[HSE06 hybrid DFT] AlZn2Au in #119: lowest zone-centre optic mode frequency (negative when imaginary) = 97.29 cm^-1
[r2SCAN meta-GGA] AlBAs2 in #115, (100) plane strained biaxially by -1%: strain energy per atom = 2.725 meV/atom, average in-plane normal stress (+ tensile, − compressive) = -2.426 GPa
[r2SCAN meta-GGA] Ga3LuY3B in #8: V/N = 22 Å³ per atom
[PET-MAD-S 1.6 (machine-learned potential)] IrLaAs in #109: lowest zone-centre optic mode frequency (negative when imaginary) = 41.98 cm^-1
[SOGGA] Ra2Ba4As3I3 in #2 (remark: doubtful): average electron effective mass = 0.42 mₑ
[HSE06 hybrid DFT] BeKSb in #187: computed E_gap = 1.3 eV
[r2SCAN+rVV10] RuGe2 in #12: heat of formation = -0.3 eV per atom
[HSE06 hybrid DFT] AgTaCl6 in R-3, -0.75% biaxial strain in the (0001) plane: computed E_gap = 3.3 eV
[r2SCAN+rVV10] Ni2Co2Cr in #12: mean density of states in a window of roughly ±0.4 eV centred on E_F = 1.236 states/eV per atom, degree of spin polarisation around E_F = -18.18 %, largest local magnetic moment (spin contribution) = 2.067 Bohr magnetons
[DFT (PBEsol)] Tl2MoNaF6 in #225, (111) plane strained biaxially by +1% (remark: without LO-TO splitting): highest-frequency Γ mode without LO–TO splitting = 522 cm^-1
[HSE06 hybrid DFT] GaAgTeS in #24: V/N = 26 Å³ per atom
[DFT (PBEsol)] CsRb3Cl8 in Cm: V/N = 35 Å³ per atom
[HSE06 hybrid DFT] Ga3N2As in #156: computed E_gap = 0.0 eV
[r2SCAN meta-GGA] In3BP4 in #115: computed lowest direct bandgap = 0.505 eV
[DFT (PBEsol)] tI16-B2CO (remark: without LO-TO splitting): highest-frequency Γ mode without LO–TO splitting = 1209 cm^-1
[PET-OMat-S (machine-learned potential)] AlIrCoTi in #47: incompressibility = 187 GPa